Compound	Space group	Case	Theory	Remark	Result	observed
ordered Ge0.75Sn0.25	P-3m1, No. 164	under biaxial strain of -0.8% in the (0001) plane	PBEsol	without LO-TO splitting	highest phonon wavenumber at q = 0 (without LO–TO splitting) 278 cm^-1	-
CuIn2SnO6	P-6m2, No. 187	fixed CdIn2SnO6 cell	r2SCAN	-	average DOS within approximately ±0.2 eV of the Fermi level 0.102 states/eV per atom; highest spin moment of any atom 0.771 μB	-
ordered Al0.25Sc0.5Ga0.25N	C2/m, No. 12	-	PBE	-	calculated band gap 1.1 eV	-
Sn2Pb4C3Ge3	P3m1	-	PBE	-	atomic volume 24 Å^3/atom	-
ordered In1.5Al0.5O3	R3, No. 146	-	PBEsol	-	frequency of the lowest Γ-point optical mode (negative values denote imaginary frequencies) 132.3 cm^-1	-
RuCo3PdSi10	Cm, No. 8	under 12 GPa pressure	LDA	-	average DOS within approximately ±0.4 eV of the Fermi level 0.238 states/eV per atom	-
MgGeN2	R-3m, No. 166	-	MACE-MPA-0+D3(BJ) (machine-learned potential)	-	frequency of the lowest Γ-point optical mode (negative values denote imaginary frequencies) 195.0 cm^-1	-
BaPbSn2O6	P4/mmm, No. 123	ε_[001] = +1%, uniaxial	PBE	-	E_strain 0.823 meV atom⁻¹; uniaxial tensile stress (negative in compression) 2.072 GPa	-
cubic perovskite KMnF3	Pm-3m	-	WC	-	highest spin moment of any atom 4.267 μB	ordered moment 5.1 μB (perovskite, for Mn, neutron diffraction)
TaSbS5	I4mm, No. 107	-	LAK	doubtful: it includes the strain energy of another functional's geometry	enthalpy of formation -0.3 eV atom⁻¹	-
ordered Sn0.0625Ge0.0625Si0.875	P-42m, No. 111	-	PBEsol	-	Debye temperature from elastic constants 528.6 K	-
MgCdAsCl	P-6m2	-	PBEsol	-	atomic volume 25 Å^3/atom	-
ordered NbAs0.25P0.75	Pmm2, No. 25	under biaxial strain of -2% in the (001) plane	SCAN	-	average DOS within approximately ±0.2 eV of the Fermi level 0.149 states/eV per atom	-
W2MoO9	Cmmm, No. 65	under biaxial strain of -4.5% in the (010) plane	HSE06@PBE	-	calculated band gap 1.9 eV	-
ordered SnZrS0.5Se3.5	P3m1, No. 156	-	PBEsol	doubtful: the gap is so narrow that the bands may be inverted	effective mass of electrons 0.40 m0	-
FeS	P4/nmm, No. 129	-	LDA	-	average DOS within approximately ±0.4 eV of the Fermi level 0.689 states/eV per atom	-
GaAlN2	Cm	-1% biaxial strain in the (010) plane	CHGNet 0.3.0 (machine-learned potential)	-	E_strain 2.002 meV atom⁻¹; half-trace of the in-plane stress tensor (compression negative) -2.758 GPa	-
ordered Ga0.5Al0.5As	P3m1, No. 156	-	PBEsol	doubtful	static dielectric constant ε_0 13	-
Ca2H2ClBr	P4mm, No. 99	under biaxial strain of -1% in the (001) plane	PBE+D3(BJ)	-	calculated lowest direct band-gap energy E_dir 3.990 eV	-
TiTaRu2	P4/mmm, No. 123	under biaxial strain of +1% in the (110) plane	AM05	-	average DOS within approximately ±0.2 eV of the Fermi level 0.780 states/eV per atom; average v_F 3.535 10⁵ m/s; E_strain 3.106 meV atom⁻¹; half-trace of the in-plane stress tensor (compression negative) 3.441 GPa	-
Hg3S2Se	P-3m1	-	MACE-MPA-0 (machine-learned potential)	-	atomic volume 23 Å^3/atom	-
ordered Hf1.5Ti0.5NbN3	P-3m1, No. 164	-	r2SCAN	-	length of lattice vector a 3.144 angstrom; c-axis lattice parameter 15.37 angstrom; mass density 10.77 g/cm3; mean distance to the closest neighbouring atom 2.208 angstrom	-
MgSiO3	C2/m	-	PBEsol	-	harmonic mean of the directional hole effective masses 2.646 m0	-
YBCO (YBa2Cu3O7)	-	+1.5% shear strain between [010] and [100]	r2SCAN	-	mean distance to the closest neighbouring atom 2.069 angstrom; smallest first-neighbour distance of copper 1.851 angstrom; d_max from Cu to its first coordination shell 2.274 angstrom	-
half-Heusler MnNiSb	-	-	SevenNet-l3i5 (machine-learned potential)	without LO-TO splitting	highest phonon wavenumber at q = 0 (without LO–TO splitting) 206 cm^-1	-
MgScGaO4	R3m, No. 160	+1.6% equibiaxial strain in (0001), other strain components zero	PBEsol	-	effective mass of electrons 0.40 m0	-
TiGe	F-43m	-	HSEsol	-	calculated lowest direct band-gap energy E_dir 0.636 eV	-
CaF2	P4/mmm	-	SCAN	doubtful: it includes the strain energy of another functional's geometry	ΔE relative to Pnma 210.7 meV atom⁻¹	-
InGaAl2O6	Cm	-0.5% biaxial strain in the (001) plane	PBE	-	d_max from Ga to its first coordination shell 2.098 angstrom; strain component in the direction normal to (001) 0.340 %	-
ZrGeO4	Pmn21, No. 31	under biaxial strain of +3% in the (100) plane	r2SCAN	-	effective mass of electrons 0.39 m0	-
ScGaAs2	R-3m	-	PW91	-	atomic volume 21 Å^3/atom	-
InTe	C2/m, No. 12	-	PET-MAD-S 1.6+D3(BJ) (machine-learned potential)	doubtful: it relaxed to a cell whose proportions differ from the given one's by over 8%; without LO-TO splitting	highest phonon wavenumber at q = 0 (without LO–TO splitting) 202 cm^-1	-